Simulation summary

r2SCAN+rVV10 run on In₂O₃(111) (bixbyite phase, hydroxylated, 3.4 μ-OH/nm²) + 1.1 adsorbed HCl/nm², 1.78 nm² cell (remark: a rebuilt layer, which a real surface needn't reach; from a provisional projection) finished: mean ICOHP for Cl-In pairs where the added Cl binds to 1 In = -4.11 eV, mean ICOBI per Cl–In bond, added Cl with 1 In neighbours = 0.54
a collision-limit estimate on ωB97M(2)//PBE0-D3(BJ) run on the gas-phase reaction Zr(MeCp)(NEtMe)3 → Zr(MeCp)(NEtMe)2 + NEtMe (remark: not checked against measurements) finished: maximum possible log10 k∞ at 200 °C, k∞ in s⁻¹ = -18.0, maximum possible log10 k∞ at 300 °C, k∞ in s⁻¹ = -11.3, maximum possible log10 k∞ at 400 °C, k∞ in s⁻¹ = -6.6